Computed values

We ran GW (G0W0@PBEsol) on trigonal Ga₃InSe₄ (P3m1) and found that its calculated direct gap Eg,dir is 1.247 eV.

We ran Tersoff (force field) on orthorhombic SiGe (Pmna) and found that its volume per atom is 21.3 Å³ per atom.

When orthorhombic divanadium pentasulfide (Cmmm) is calculated with DFT (PBE), the DOS within ~0.2 eV of EF is 0.516 states/eV per atom, the spin polarisation in the vicinity of the Fermi level is 15.19 % and the maximum site-projected spin moment is 0.632 μ_B.

When a sheet of GaN is calculated with MS2, the electron affinity is 3.32 eV.

When Y3AlO6 (R3) (on the lattice of In3AlO6) is calculated with DFT (PBEsol), the calculated bandgap is 4.89 eV.

When rhombohedral AlLuSc₂O₆ (R3) is calculated with DFT (PBE), the lowest ω_opt(Γ) (< 0 if imaginary) is 152.1 1/cm, the ε∞ (isotropic average) is 4.381, the mean long-wavelength refractive index is 2.093 and the birefringence (ne − no) is -0.072.

When Y2ScNbO7 (Cm) (-1.2% biaxial strain in the (010) plane) is calculated with PET-OMAD-S (machine-learned potential), the volume per atom is 15.4 Å³ per atom.

When Cu2InGaO4 (C2/m) is calculated with HSEsol, the calculated bandgap is 1.85 eV.